rhombohedral Mg$_2$HfTiO$_6$ (R3, rhombohedral), +1.5% uniaxial strain along [0001], other dimensions held
functional: DFT-HSE06
computed energy band gap: 5.32 eV

orthorhombic Pb$_7$ZnTe$_8$ (Pmmm, orthorhombic)
functional: DFT-HSE06
computed energy band gap: 0.64 eV